According to r²SCAN, Pd4Co3CuO8 in R-3m (remark: doubtful: the reference from which the result counts may be unsound) has an energy of mixing from PdCoO2 and PdCuO2 in the R-3m structure of -9.132 meV/atom.